Within B3LYP-D4/C-PCM, the Ge–H bond of the SiGe model cluster GeH(SiH3)2–H oxidized by aqueous CH3C(O)OOH in the presence of HF (one-step oxidation by 1 molar preassociated etchant with 3 added explicit waters) (remark: this method missed its lab check; B3LYP-D4 and ωB97M-V disagree, so the saddle may be misplaced; ωB97M-V's barriers for Ge and SiGe are far above those from measured etch rates) is found to have a free energy rise between the two structures that determine the ωB97M-V barrier (25 °C) of 87.2 kJ/mol.